DFT results

r2SCAN gives S GB diffusion in fcc Cu (along the Σ7 (321)[-111] symmetric tilt GB) (remark: this method missed its lab check) an activation energy for diffusion along [-111] (including any defect formation energy) of 1.24 eV and an activation energy for diffusion along [1-45] (including any defect formation energy) of 1.24 eV. TASK predicts that O interstitial near the amorphous HfO2/amorphous SiO2 interface (depth of 3.4 Å in amorphous HfO2 from interface 2, 2 O neighbor(s) in charge state +2, 4 Hf neighbor(s) in charge state -2) (remark: one site in one model; one charge is only metastable; the glass itself may hold the carrier; not converged with the cell's size; its depth differs with its charge; the same calculation in HSE06 missed its lab check) has an Et − Ev (+2/0), a-HfO2 of -0.09 eV.